Relaxed structures from a DFT study of these cases, among others:
- the reaction O(surface) + H2S(g) → S(surface) + H2O(g) on initially bare α-quartz SiO2(0001), closed by siloxane bridges, after replacing 0.7 O per nm² by S
- the reaction O(surface) + 1/2 S2(g) → S(surface) + 1/2 O2(g) on initially bare α-quartz SiO2(0001), closed by siloxane bridges, after replacing 0.7 O per nm² by S
- the reaction O(surface) + H2S(g) → S(surface) + H2O(g) on initially bare α-quartz SiO2(0001), closed by siloxane bridges, after replacing 1.4 O per nm² by S
- the reaction O(surface) + 1/2 S2(g) → S(surface) + 1/2 O2(g) on initially bare α-quartz SiO2(0001), closed by siloxane bridges, after replacing 1.4 O per nm² by S
- the reaction O(surface) + H2S(g) → S(surface) + H2O(g) on initially bare α-quartz SiO2(0001), closed by siloxane bridges, after replacing 2.8 O per nm² by S
- the reaction O(surface) + 1/2 S2(g) → S(surface) + 1/2 O2(g) on initially bare α-quartz SiO2(0001), closed by siloxane bridges, after replacing 2.8 O per nm² by S
- the reaction O(surface) + H2S(g) → S(surface) + H2O(g) on initially bare α-quartz SiO2(0001), closed by siloxane bridges, after replacing 3.5 O per nm² by S
- the reaction O(surface) + 1/2 S2(g) → S(surface) + 1/2 O2(g) on initially bare α-quartz SiO2(0001), closed by siloxane bridges, after replacing 3.5 O per nm² by S

They can include metastable forms and reference structures, such as a clean host or a free molecule. Learned potentials proposed many of the starting structures, and made any amorphous part.

The surface at one coverage (H14O72S5Si35), relaxed in r2SCAN+rVV10 with the first 56 atoms held:
126
Lattice="12.8783 0 0 -6.4392 11.153 0 0 0 27" pbc="T T F"
O 4.898 0.035 2
H 0.004 0.703 2.009
O 0.299 1.628 2
H 8.283 2.296 2.009
O 8.578 3.221 2
H 3.683 3.89 2.009
O 3.978 4.815 2
H -0.916 5.483 2.009
O -0.621 6.408 2
H 7.363 7.076 2.009
O 7.658 8.001 2
H 2.764 8.669 2.009
O 3.058 9.595 2
H -1.836 10.263 2.009
H 6.634 0.006 2.192
H 2.035 1.599 2.192
H 10.314 3.192 2.192
H 5.714 4.786 2.192
H 1.115 6.379 2.192
H -3.484 7.972 2.192
H 4.794 9.565 2.192
O 7.541 0.274 2.441
O 2.942 1.867 2.441
O -1.658 3.46 2.441
O 6.621 5.053 2.441
O 2.022 6.647 2.441
O -2.578 8.24 2.441
O 5.701 9.833 2.441
Si 4.106 0.968 3.098
Si -0.493 2.562 3.098
Si 7.786 4.155 3.098
Si 3.187 5.748 3.098
Si -1.413 7.341 3.098
Si 6.866 8.935 3.098
Si 2.267 10.528 3.098
O 9.677 0.513 3.697
O 5.077 2.107 3.697
O 0.478 3.7 3.697
O 8.757 5.293 3.697
O 4.157 6.887 3.697
O -0.442 8.48 3.697
O -5.042 10.073 3.697
O -0.869 1.538 4.291
O 7.41 3.131 4.291
O 2.81 4.724 4.291
O -1.789 6.317 4.291
O 6.49 7.911 4.291
O 1.891 9.504 4.291
O -2.709 11.097 4.291
Si 10.744 0.739 4.89
Si 6.144 2.333 4.89
Si 1.545 3.926 4.89
Si -3.054 5.519 4.89
Si 5.225 7.113 4.89
Si 0.625 8.706 4.89
Si -3.974 10.299 4.89
O 10.25 4.093 5.493
O 5.773 5.716 5.454
O 1.22 7.348 5.544
O -3.552 8.858 5.462
O 6.483 0.95 5.617
O 1.969 2.535 5.586
O 4.67 10.487 5.58
O 5.334 3.277 5.942
O 0.77 4.837 5.984
O 10.082 1.602 6.086
O 9.156 6.341 6.091
O 4.635 7.997 6.076
O -0.083 9.544 6.053
O 2.011 0.043 6.179
Si 5.11 4.745 6.564
Si 1.418 6.169 6.631
Si 10.106 3.073 6.727
Si -3.625 7.827 6.689
Si 4.599 9.422 6.791
Si -0.072 10.977 6.768
Si 2.028 1.525 6.856
S 3.339 5.672 7.346
O -2.307 7.995 7.612
O 7.65 0.044 7.719
O 8.786 3.229 7.665
O -1.524 3.321 7.718
O 7.97 7.988 7.656
O -1.378 10.971 7.734
O 3.307 9.338 7.783
O 5.851 9.731 7.766
O 0.78 1.515 7.883
S 3.625 2.385 8.038
O 5.903 4.839 7.952
O 0.676 6.574 8.016
Si 7.898 7.552 9.224
Si -2.14 7.972 9.228
Si 7.805 0.177 9.325
Si 8.652 2.963 9.277
Si -1.24 3.437 9.308
Si 6.559 4.878 9.405
O 7.74 5.967 9.381
Si 0.091 6.054 9.439
Si 3.232 9.175 9.408
Si 6.006 9.689 9.382
Si -1.39 10.797 9.36
Si 0.554 1.276 9.477
O 0.01 4.444 9.49
O 8.815 1.391 9.619
O -1.387 6.629 9.648
O 7.174 3.42 9.712
O -1.268 9.231 9.709
O -5.889 10.866 9.834
O -0.838 1.969 9.857
O 3.193 7.649 9.896
O -3.597 8.004 9.924
O 6.629 8.287 9.873
O 1.936 9.956 9.94
O 6.339 0.413 9.964
O 4.55 9.864 10.044
O 3.717 0.222 10.063
Si 3.285 1.796 10.052
O 2.992 4.994 10.181
O 1.719 1.932 10.379
S 9.998 4.078 10.433
O 5.571 5.244 10.613
O 0.962 6.598 10.688
Si 2.56 6.465 10.785
Si 4.194 4.689 11.252
S 4.411 2.636 11.648
S 3.501 6.141 12.668

The surface at one coverage (H14O72S5Si35), relaxed in r2SCAN+rVV10 with the first 56 atoms held:
126
Lattice="12.8783 0 0 -6.4392 11.153 0 0 0 27" pbc="T T F"
O 4.898 0.035 2
H 0.004 0.703 2.009
O 0.299 1.628 2
H 8.283 2.296 2.009
O 8.578 3.221 2
H 3.683 3.89 2.009
O 3.978 4.815 2
H -0.916 5.483 2.009
O -0.621 6.408 2
H 7.363 7.076 2.009
O 7.658 8.001 2
H 2.764 8.669 2.009
O 3.058 9.595 2
H -1.836 10.263 2.009
H 6.634 0.006 2.192
H 2.035 1.599 2.192
H 10.314 3.192 2.192
H 5.714 4.786 2.192
H 1.115 6.379 2.192
H -3.484 7.972 2.192
H 4.794 9.565 2.192
O 7.541 0.274 2.441
O 2.942 1.867 2.441
O -1.658 3.46 2.441
O 6.621 5.053 2.441
O 2.022 6.647 2.441
O -2.578 8.24 2.441
O 5.701 9.833 2.441
Si 4.106 0.968 3.098
Si -0.493 2.562 3.098
Si 7.786 4.155 3.098
Si 3.187 5.748 3.098
Si -1.413 7.341 3.098
Si 6.866 8.935 3.098
Si 2.267 10.528 3.098
O 9.677 0.513 3.697
O 5.077 2.107 3.697
O 0.478 3.7 3.697
O 8.757 5.293 3.697
O 4.157 6.887 3.697
O -0.442 8.48 3.697
O -5.042 10.073 3.697
O -0.869 1.538 4.291
O 7.41 3.131 4.291
O 2.81 4.724 4.291
O -1.789 6.317 4.291
O 6.49 7.911 4.291
O 1.891 9.504 4.291
O -2.709 11.097 4.291
Si 10.744 0.739 4.89
Si 6.144 2.333 4.89
Si 1.545 3.926 4.89
Si -3.054 5.519 4.89
Si 5.225 7.113 4.89
Si 0.625 8.706 4.89
Si -3.974 10.299 4.89
O -3.555 8.838 5.413
O 1.955 2.506 5.513
O 10.246 4.079 5.452
O 5.754 5.741 5.534
O 4.82 10.506 5.543
O 6.76 1.01 5.602
O 1.203 7.377 5.635
O -0.191 9.637 5.939
O 5.342 3.23 6.001
O 0.774 4.842 5.988
O 4.461 8.029 6.01
O 10.13 1.6 6.095
O -3.658 6.341 6.131
O -4.517 11.133 6.152
Si 5.157 4.707 6.634
Si 0.47 10.931 6.649
Si 1.908 1.479 6.749
Si 10.152 3.082 6.705
Si 1.403 6.157 6.692
Si -3.625 7.855 6.676
Si 4.228 9.491 6.663
S 3.314 5.486 7.413
S 2.335 10.178 7.422
O 8.818 3.167 7.631
O 7.93 8.005 7.601
O -2.333 8.158 7.605
O 0.59 1.526 7.684
O 3.173 1.834 7.698
O -1.475 3.41 7.677
O 6.13 0.195 8.003
O 6.005 4.771 8.002
O 0.686 6.516 8.101
O 4.996 9.53 8.088
Si 8.788 2.89 9.238
Si 7.877 7.611 9.186
Si -2.171 8.258 9.219
Si 0.478 1.224 9.284
Si 3.286 2.033 9.308
Si -1.324 3.47 9.294
O 7.816 6.015 9.419
Si 6.693 4.856 9.458
Si 5.694 9.569 9.544
Si -0.897 11.112 9.501
O 8.846 1.313 9.57
Si 0.032 6.194 9.557
O -1.378 9.584 9.646
O -6.162 10.816 9.578
O 3.788 3.513 9.692
O -0.269 4.613 9.691
O -1.365 6.964 9.709
O 4.322 0.937 9.829
O -0.774 2.056 9.847
O 7.412 3.459 9.815
O 6.539 8.225 9.799
O 10.064 3.655 9.9
O -3.657 8.209 9.869
O 1.845 1.738 9.976
O 3.416 6.269 10.21
O 2.185 9.841 10.338
O 6.637 0.345 10.619
Si 8.239 0.259 10.64
Si 4.036 4.802 10.638
O 5.629 5.057 10.653
O 0.928 6.668 10.819
O 4.721 9.634 10.821
Si 2.394 6.499 11.47
Si 3.285 9.66 11.54
S 2.89 4.645 12.422
S 9.277 0.37 12.491
S 2.909 8.037 12.83

The surface at one coverage (H14O70S7Si35), relaxed in r2SCAN+rVV10 with the first 56 atoms held:
126
Lattice="12.8783 0 0 -6.4392 11.153 0 0 0 27" pbc="T T F"
O 4.898 0.035 2
H 0.004 0.703 2.009
O 0.299 1.628 2
H 8.283 2.296 2.009
O 8.578 3.221 2
H 3.683 3.89 2.009
O 3.978 4.815 2
H -0.916 5.483 2.009
O -0.621 6.408 2
H 7.363 7.076 2.009
O 7.658 8.001 2
H 2.764 8.669 2.009
O 3.058 9.595 2
H -1.836 10.263 2.009
H 6.634 0.006 2.192
H 2.035 1.599 2.192
H 10.314 3.192 2.192
H 5.714 4.786 2.192
H 1.115 6.379 2.192
H -3.484 7.972 2.192
H 4.794 9.565 2.192
O 7.541 0.274 2.441
O 2.942 1.867 2.441
O -1.658 3.46 2.441
O 6.621 5.053 2.441
O 2.022 6.647 2.441
O -2.578 8.24 2.441
O 5.701 9.833 2.441
Si 4.106 0.968 3.098
Si -0.493 2.562 3.098
Si 7.786 4.155 3.098
Si 3.187 5.748 3.098
Si -1.413 7.341 3.098
Si 6.866 8.935 3.098
Si 2.267 10.528 3.098
O 9.677 0.513 3.697
O 5.077 2.107 3.697
O 0.478 3.7 3.697
O 8.757 5.293 3.697
O 4.157 6.887 3.697
O -0.442 8.48 3.697
O -5.042 10.073 3.697
O -0.869 1.538 4.291
O 7.41 3.131 4.291
O 2.81 4.724 4.291
O -1.789 6.317 4.291
O 6.49 7.911 4.291
O 1.891 9.504 4.291
O -2.709 11.097 4.291
Si 10.744 0.739 4.89
Si 6.144 2.333 4.89
Si 1.545 3.926 4.89
Si -3.054 5.519 4.89
Si 5.225 7.113 4.89
Si 0.625 8.706 4.89
Si -3.974 10.299 4.89
O 6.433 0.845 5.409
O 1.949 2.461 5.397
O 0.989 7.234 5.421
O 10.326 4.116 5.492
O 5.966 5.75 5.485
O 4.849 10.555 5.595
O -3.658 8.896 5.651
O 9.838 1.674 5.929
O 5.562 3.252 6.086
O -3.616 6.386 6.107
O 4.541 7.991 6.064
O -4.701 11.133 6.052
O 1.029 4.75 6.169
O 0.132 9.58 6.188
Si 9.476 3.168 6.499
Si 6.442 4.558 6.52
Si 1.732 1.46 6.63
O 7.984 3.93 6.637
Si 1.013 6.272 6.706
Si 0.003 11.101 6.745
Si 4.705 9.442 6.762
Si -3.647 7.805 6.854
O 0.346 1.646 7.473
O 7.627 0.656 7.608
O 2.977 1.697 7.638
O 2.286 6.732 7.587
O -0.252 6.33 7.694
O 3.424 9.829 7.676
O 5.157 0.008 7.754
O -2.39 8.183 7.807
O 5.99 9.424 7.759
O 8.012 7.503 7.919
O 10.055 3.177 7.998
O 5.968 5.1 7.962
O 3.669 4.006 8.642
Si 3.052 2.564 8.998
Si 0.38 1.64 9.113
Si 4.806 5.066 9.067
Si 7.74 1.066 9.178
Si 2.552 6.904 9.184
Si -0.36 6.016 9.288
O 4.115 6.506 9.296
Si 3.278 10.152 9.272
Si 5.093 0.012 9.394
O 7.53 2.656 9.447
Si 10.808 3.343 9.406
O -1.327 4.758 9.45
Si -2.201 8.255 9.425
Si 6.148 9.552 9.382
O 1.526 2.709 9.541
Si 8.062 6.949 9.467
O 9.186 0.497 9.616
O -1.05 2.115 9.659
O 8.134 5.325 9.661
O 6.61 0.194 9.944
O -0.961 7.367 9.923
O -1.977 9.776 9.891
S -5.279 10.977 9.912
O 4.731 10.081 9.958
O -3.492 7.599 10.128
S 1.967 8.732 10.081
S 1.402 5.562 10.327
Si 8.171 3.854 10.376
O 5.507 4.607 10.441
S 4.155 1.577 10.476
S 6.456 7.785 10.518
O 9.712 3.396 10.586
Si 5.48 4.283 12.02
S 7.476 3.804 12.399
S 3.981 4.438 13.226

The surface at one coverage (H14O70S7Si35), relaxed in r2SCAN+rVV10 with the first 56 atoms held:
126
Lattice="12.8783 0 0 -6.4392 11.153 0 0 0 27" pbc="T T F"
O 4.898 0.035 2
H 0.004 0.703 2.009
O 0.299 1.628 2
H 8.283 2.296 2.009
O 8.578 3.221 2
H 3.683 3.89 2.009
O 3.978 4.815 2
H -0.916 5.483 2.009
O -0.621 6.408 2
H 7.363 7.076 2.009
O 7.658 8.001 2
H 2.764 8.669 2.009
O 3.058 9.595 2
H -1.836 10.263 2.009
H 6.634 0.006 2.192
H 2.035 1.599 2.192
H 10.314 3.192 2.192
H 5.714 4.786 2.192
H 1.115 6.379 2.192
H -3.484 7.972 2.192
H 4.794 9.565 2.192
O 7.541 0.274 2.441
O 2.942 1.867 2.441
O -1.658 3.46 2.441
O 6.621 5.053 2.441
O 2.022 6.647 2.441
O -2.578 8.24 2.441
O 5.701 9.833 2.441
Si 4.106 0.968 3.098
Si -0.493 2.562 3.098
Si 7.786 4.155 3.098
Si 3.187 5.748 3.098
Si -1.413 7.341 3.098
Si 6.866 8.935 3.098
Si 2.267 10.528 3.098
O 9.677 0.513 3.697
O 5.077 2.107 3.697
O 0.478 3.7 3.697
O 8.757 5.293 3.697
O 4.157 6.887 3.697
O -0.442 8.48 3.697
O -5.042 10.073 3.697
O -0.869 1.538 4.291
O 7.41 3.131 4.291
O 2.81 4.724 4.291
O -1.789 6.317 4.291
O 6.49 7.911 4.291
O 1.891 9.504 4.291
O -2.709 11.097 4.291
Si 10.744 0.739 4.89
Si 6.144 2.333 4.89
Si 1.545 3.926 4.89
Si -3.054 5.519 4.89
Si 5.225 7.113 4.89
Si 0.625 8.706 4.89
Si -3.974 10.299 4.89
O 5.753 5.688 5.385
O 1.295 7.326 5.435
O 10.258 4.101 5.507
O -3.574 8.864 5.498
O 6.468 0.939 5.618
O 1.964 2.536 5.585
O 4.588 10.463 5.583
O 5.316 3.256 5.936
O 0.812 4.854 6.01
O 10.147 1.621 6.113
O 9.131 6.338 6.079
O 4.659 7.978 6.103
O -0.086 9.522 6.059
O 2.005 0.052 6.174
Si 5.138 4.738 6.533
Si 1.51 6.199 6.586
Si -3.697 7.811 6.709
Si 10.138 3.094 6.755
Si 4.56 9.409 6.812
Si -0.092 10.962 6.768
Si 2.023 1.528 6.856
S 3.385 5.636 7.406
O 7.862 7.944 7.637
O 7.629 0.029 7.721
O 8.809 3.211 7.687
O -2.419 7.957 7.691
O -1.404 10.934 7.729
O -1.514 3.419 7.763
O 6.068 4.863 7.823
O 3.296 9.236 7.84
O 5.8 9.813 7.766
O 0.773 1.529 7.88
S 3.629 2.382 8.038
S 0.705 7.252 8.228
Si 7.778 7.583 9.227
Si 7.759 0.162 9.331
Si 8.628 2.941 9.292
Si 6.552 4.877 9.338
Si -2.291 7.992 9.308
Si -1.273 3.493 9.365
Si 5.931 9.747 9.383
Si -1.441 10.783 9.358
Si 0.536 1.301 9.475
O 7.697 6 9.467
Si 3.186 9.16 9.476
O 8.767 1.371 9.636
O -0.073 4.551 9.646
O 7.147 3.423 9.696
Si -0.104 6.153 9.84
O 6.483 8.303 9.837
O -1.362 9.226 9.753
O -5.931 10.893 9.846
O -0.843 2.015 9.857
O -1.65 6.629 9.866
O -3.766 8.143 9.942
O 6.287 0.404 9.954
Si 3.267 1.802 10.049
O 1.875 9.947 9.958
O 3.669 0.223 10.052
O 4.483 9.947 10.05
O 3.176 7.702 10.153
O 1.702 1.96 10.371
O 2.784 5.107 10.448
O 5.395 5.211 10.375
S 9.938 4.027 10.504
Si 2.604 6.586 11.17
Si 4.154 4.695 11.256
S 4.385 2.643 11.643
S 0.602 6.873 11.704
S 3.897 6.131 12.814

The surface at one coverage (H14O70S7Si35), relaxed in r2SCAN+rVV10 with the first 56 atoms held:
126
Lattice="12.8783 0 0 -6.4392 11.153 0 0 0 27" pbc="T T F"
O 4.898 0.035 2
H 0.004 0.703 2.009
O 0.299 1.628 2
H 8.283 2.296 2.009
O 8.578 3.221 2
H 3.683 3.89 2.009
O 3.978 4.815 2
H -0.916 5.483 2.009
O -0.621 6.408 2
H 7.363 7.076 2.009
O 7.658 8.001 2
H 2.764 8.669 2.009
O 3.058 9.595 2
H -1.836 10.263 2.009
H 6.634 0.006 2.192
H 2.035 1.599 2.192
H 10.314 3.192 2.192
H 5.714 4.786 2.192
H 1.115 6.379 2.192
H -3.484 7.972 2.192
H 4.794 9.565 2.192
O 7.541 0.274 2.441
O 2.942 1.867 2.441
O -1.658 3.46 2.441
O 6.621 5.053 2.441
O 2.022 6.647 2.441
O -2.578 8.24 2.441
O 5.701 9.833 2.441
Si 4.106 0.968 3.098
Si -0.493 2.562 3.098
Si 7.786 4.155 3.098
Si 3.187 5.748 3.098
Si -1.413 7.341 3.098
Si 6.866 8.935 3.098
Si 2.267 10.528 3.098
O 9.677 0.513 3.697
O 5.077 2.107 3.697
O 0.478 3.7 3.697
O 8.757 5.293 3.697
O 4.157 6.887 3.697
O -0.442 8.48 3.697
O -5.042 10.073 3.697
O -0.869 1.538 4.291
O 7.41 3.131 4.291
O 2.81 4.724 4.291
O -1.789 6.317 4.291
O 6.49 7.911 4.291
O 1.891 9.504 4.291
O -2.709 11.097 4.291
Si 10.744 0.739 4.89
Si 6.144 2.333 4.89
Si 1.545 3.926 4.89
Si -3.054 5.519 4.89
Si 5.225 7.113 4.89
Si 0.625 8.706 4.89
Si -3.974 10.299 4.89
O 10.255 4.079 5.448
O -3.611 8.808 5.354
O 1.989 2.514 5.511
O 5.75 5.74 5.537
O 4.8 10.498 5.549
O 6.763 1.006 5.601
O 1.208 7.381 5.649
O -0.197 9.636 5.932
O 5.372 3.219 6.017
O 0.718 4.851 5.952
O 4.469 8.013 6.041
O 10.129 1.599 6.096
O -3.648 6.336 6.141
O -4.473 11.139 6.17
Si 5.174 4.697 6.633
Si -3.672 7.866 6.643
Si 0.466 10.925 6.649
Si 10.165 3.083 6.701
Si 1.369 6.14 6.685
Si 4.224 9.487 6.684
Si 1.969 1.495 6.755
S 3.231 5.227 7.314
S 2.314 10.14 7.444
O -2.398 8.299 7.538
O 8.831 3.183 7.624
O 7.879 7.989 7.569
O 0.648 1.584 7.677
O 3.231 1.833 7.72
O -1.46 3.394 7.675
O 6.119 0.174 8.003
O 6.001 4.793 8.011
O 0.701 6.494 8.12
O 4.981 9.564 8.116
Si -2.222 8.273 9.148
Si 8.805 2.877 9.225
Si 7.85 7.623 9.163
Si 0.54 1.233 9.265
Si 3.338 2.031 9.336
Si -1.299 3.442 9.293
O 7.835 6.028 9.406
O 8.834 1.293 9.524
Si 6.722 4.86 9.455
Si -0.058 6.2 9.541
O -1.529 6.857 9.464
Si 5.741 9.619 9.544
O -6.047 10.806 9.476
Si -0.875 11.067 9.508
O -1.36 9.532 9.644
O -0.25 4.599 9.69
O -0.733 2.028 9.837
O 3.813 3.51 9.77
O 7.435 3.46 9.803
S 3.408 6.755 9.843
O 6.517 8.231 9.792
O -3.693 8.258 9.827
O 4.368 0.922 9.854
O 10.089 3.611 9.904
O 1.889 1.744 9.99
O 2.348 9.86 10.458
O 6.686 0.25 10.615
Si 8.29 0.26 10.649
Si 4.072 4.875 10.61
O 5.678 5.059 10.665
O 4.88 9.842 10.886
S 0.464 7.093 11.414
Si 3.469 9.838 11.661
Si 2.53 6.797 11.751
S 9.327 0.572 12.483
S 3.097 4.861 12.483
S 3.268 8.288 13.089

The surface at one coverage (H14O67S10Si35), relaxed in r2SCAN+rVV10 with the first 56 atoms held:
126
Lattice="12.8783 0 0 -6.4392 11.153 0 0 0 27" pbc="T T F"
O 4.898 0.035 2
H 0.004 0.703 2.009
O 0.299 1.628 2
H 8.283 2.296 2.009
O 8.578 3.221 2
H 3.683 3.89 2.009
O 3.978 4.815 2
H -0.916 5.483 2.009
O -0.621 6.408 2
H 7.363 7.076 2.009
O 7.658 8.001 2
H 2.764 8.669 2.009
O 3.058 9.595 2
H -1.836 10.263 2.009
H 6.634 0.006 2.192
H 2.035 1.599 2.192
H 10.314 3.192 2.192
H 5.714 4.786 2.192
H 1.115 6.379 2.192
H -3.484 7.972 2.192
H 4.794 9.565 2.192
O 7.541 0.274 2.441
O 2.942 1.867 2.441
O -1.658 3.46 2.441
O 6.621 5.053 2.441
O 2.022 6.647 2.441
O -2.578 8.24 2.441
O 5.701 9.833 2.441
Si 4.106 0.968 3.098
Si -0.493 2.562 3.098
Si 7.786 4.155 3.098
Si 3.187 5.748 3.098
Si -1.413 7.341 3.098
Si 6.866 8.935 3.098
Si 2.267 10.528 3.098
O 9.677 0.513 3.697
O 5.077 2.107 3.697
O 0.478 3.7 3.697
O 8.757 5.293 3.697
O 4.157 6.887 3.697
O -0.442 8.48 3.697
O -5.042 10.073 3.697
O -0.869 1.538 4.291
O 7.41 3.131 4.291
O 2.81 4.724 4.291
O -1.789 6.317 4.291
O 6.49 7.911 4.291
O 1.891 9.504 4.291
O -2.709 11.097 4.291
Si 10.744 0.739 4.89
Si 6.144 2.333 4.89
Si 1.545 3.926 4.89
Si -3.054 5.519 4.89
Si 5.225 7.113 4.89
Si 0.625 8.706 4.89
Si -3.974 10.299 4.89
O 1.127 7.212 5.322
O 1.92 2.463 5.414
O 10.284 4.118 5.53
O 6.527 0.93 5.569
O 5.924 5.799 5.624
O -3.673 8.886 5.627
O 4.854 10.605 5.64
O 9.81 1.679 5.926
O 5.497 3.276 6.038
O 4.527 8.098 5.96
O -4.72 11.128 6.042
O 0.939 4.764 6.128
O -3.64 6.382 6.09
Si 9.413 3.161 6.519
Si 1.681 1.45 6.636
Si 6.367 4.538 6.598
Si 1.211 6.275 6.635
O 7.917 3.926 6.659
Si -3.714 7.795 6.827
S 0.089 9.399 6.805
Si 4.659 9.478 6.774
Si 6.504 0.313 7.059
O 0.302 1.598 7.495
O 2.9 1.685 7.648
S 3.063 6.441 7.623
O 0.132 6.686 7.743
O 3.382 9.853 7.71
O -2.491 8.172 7.809
O 5.937 9.44 7.766
O 7.635 1.108 7.918
O 7.931 7.479 7.854
O 5.216 0.462 8.032
O 9.932 3.155 8.048
O 5.888 4.899 8.102
O -1.039 4.706 8.675
O 3.678 3.761 8.967
Si 0.304 1.579 9.137
Si 2.99 2.332 9.121
Si -1.938 3.5 9.248
Si -0.332 6.069 9.165
Si 3.221 10.055 9.327
Si 4.932 4.66 9.384
Si -2.309 8.294 9.415
Si 6.089 9.452 9.388
Si 7.954 1.322 9.504
Si 7.897 7.179 9.463
Si 4.904 0.188 9.606
O -1.114 2.15 9.608
O 9.298 0.438 9.723
O 1.486 2.557 9.663
Si 2.567 6.81 9.662
O 8.07 2.893 9.83
O -1.983 9.812 9.835
O 7.802 5.611 9.901
O -1.191 7.232 9.871
O 3.786 1.266 10.039
O 6.645 8.053 9.971
O 4.633 9.714 10.026
S -5.465 10.932 10.031
O -3.668 7.824 10.141
S 1.777 8.741 10.131
O 5.725 3.763 10.489
S 1.163 5.513 10.532
S 4.421 6.355 10.561
Si 8.259 4.255 10.709
S 6.557 0.521 10.883
S 10.318 4.262 11.126
Si 5.59 3.526 12.097
S 7.494 4.12 12.712
S 4.035 3.011 13.116

The surface at one coverage (H14O67S10Si35), relaxed in r2SCAN+rVV10 with the first 56 atoms held:
126
Lattice="12.8783 0 0 -6.4392 11.153 0 0 0 27" pbc="T T F"
O 4.898 0.035 2
H 0.004 0.703 2.009
O 0.299 1.628 2
H 8.283 2.296 2.009
O 8.578 3.221 2
H 3.683 3.89 2.009
O 3.978 4.815 2
H -0.916 5.483 2.009
O -0.621 6.408 2
H 7.363 7.076 2.009
O 7.658 8.001 2
H 2.764 8.669 2.009
O 3.058 9.595 2
H -1.836 10.263 2.009
H 6.634 0.006 2.192
H 2.035 1.599 2.192
H 10.314 3.192 2.192
H 5.714 4.786 2.192
H 1.115 6.379 2.192
H -3.484 7.972 2.192
H 4.794 9.565 2.192
O 7.541 0.274 2.441
O 2.942 1.867 2.441
O -1.658 3.46 2.441
O 6.621 5.053 2.441
O 2.022 6.647 2.441
O -2.578 8.24 2.441
O 5.701 9.833 2.441
Si 4.106 0.968 3.098
Si -0.493 2.562 3.098
Si 7.786 4.155 3.098
Si 3.187 5.748 3.098
Si -1.413 7.341 3.098
Si 6.866 8.935 3.098
Si 2.267 10.528 3.098
O 9.677 0.513 3.697
O 5.077 2.107 3.697
O 0.478 3.7 3.697
O 8.757 5.293 3.697
O 4.157 6.887 3.697
O -0.442 8.48 3.697
O -5.042 10.073 3.697
O -0.869 1.538 4.291
O 7.41 3.131 4.291
O 2.81 4.724 4.291
O -1.789 6.317 4.291
O 6.49 7.911 4.291
O 1.891 9.504 4.291
O -2.709 11.097 4.291
Si 10.744 0.739 4.89
Si 6.144 2.333 4.89
Si 1.545 3.926 4.89
Si -3.054 5.519 4.89
Si 5.225 7.113 4.89
Si 0.625 8.706 4.89
Si -3.974 10.299 4.89
O -3.58 8.813 5.329
O 10.31 4.096 5.442
O 1.946 2.498 5.54
O 6.554 0.987 5.648
O 5.697 5.743 5.569
O 1.325 7.367 5.612
O 4.56 10.454 5.558
O 5.277 3.336 5.925
O 0.882 4.851 6.028
O -0.074 9.559 6.042
O 10.091 1.606 6.083
O 9.171 6.34 6.115
O 4.644 8.004 6.072
O 2.008 0.011 6.197
Si 4.819 4.793 6.562
Si 1.743 6.11 6.605
Si -3.692 7.87 6.611
Si 10.123 3.093 6.678
O 3.303 5.521 6.656
Si 1.997 1.516 6.831
Si 4.535 9.415 6.801
Si -0.032 10.985 6.767
O 8.762 3.325 7.522
O 7.896 8.145 7.545
O -2.423 8.237 7.52
O -1.385 11.031 7.649
O -1.539 3.311 7.709
O 5.722 9.96 7.736
O 1.213 11.124 7.793
O 0.746 1.556 7.854
S 3.582 2.4 7.996
O 5.316 4.916 8.104
O 1.162 6.37 8.104
S 2.971 8.693 8.09
O 7.512 6.007 8.914
O -1.281 6.581 9.012
Si 8.557 3.102 9.123
Si 7.688 7.595 9.062
Si -2.039 7.988 9.06
Si -1.288 3.446 9.301
Si 6.368 4.942 9.314
Si 0.186 5.999 9.333
Si 5.935 9.836 9.335
Si -1.392 10.787 9.258
Si 7.762 0.296 9.385
O 7.023 3.47 9.41
Si 0.543 1.316 9.455
O 8.743 1.554 9.53
O -0.003 4.405 9.501
O -1.098 9.219 9.534
O 6.373 8.318 9.67
O -5.822 10.89 9.765
O 3.654 0.116 9.912
O 6.247 0.505 9.907
O -0.858 1.986 9.866
S 3.001 5.163 9.943
Si 3.277 1.706 9.995
Si 3.231 9.392 10.089
O 4.588 10.276 10.101
S 9.906 4.198 10.315
O 1.925 10.295 10.334
O 1.729 1.94 10.357
S -3.645 8.017 10.417
S 0.449 6.967 11.219
S 5.988 5.477 11.344
Si 2.444 6.448 11.546
S 4.52 2.378 11.561
Si 4.153 4.449 11.563
S 3.609 8.186 11.78
S 3.03 5.218 13.203
